DFT results

1. CeO (space group Fm-3m), (001) surface, 12.3 Å film: SevenNet-l3i5 (machine-learned potential) γ_surf 0.74 J/m2
2. Na₂AuCoO₄ (space group #38), neutral missing Co atom, 32-atom host supercell: HSEsol (remark: not the ground state; doubtful) calculated largest gap near EF 0.850 eV
3. Rb3ScBr6 (space group R-3): r2SCAN cell length a 8.410 Å, cell parameter along the c axis 18.95 Å
4. ordered BaIrSn₀.₅Si₀.₅ (space group #99): PBEsol density of states within about 0.4 eV of the Fermi energy 0.586 states/eV per atom